First-principles data

Within PET-MAD-S 1.6 (machine-learned potential), Ba₃NaTa₄Ir₄ (I4mm) is found to have a formation energy of -0.35 eV per atom. Pb₂CaNAs (P4/mmm) was studied in BEEF-vdW, where its formation energy equals -0.06 eV per atom. Within SevenNet-l3i5 (machine-learned potential), K₆AsBi (P6̄m2) is found to have a formation energy of -0.37 eV per atom. Within SCAN+rVV10, Cd₂Pb₃O₈ (C2/m) (remark: doubtful: it includes the strain energy of another functional's geometry) is found to have a formation energy of -1.04 eV per atom.